{"compound": "Co₂NbZn", "space_group": "Fm3̄m, No. 225", "system": "-1.2% biaxial strain in the (001) plane", "method": "HSE06", "remark": "doubtful; without LO-TO splitting", "maximum zone-center phonon frequency (no LO-TO splitting) [cm^-1]": 239}
{"compound": "LiSi2P3", "space_group": "Imm2", "method": "rev-vdW-DF2", "remark": "without LO-TO splitting", "maximum zone-center phonon frequency (no LO-TO splitting) [cm^-1]": 509}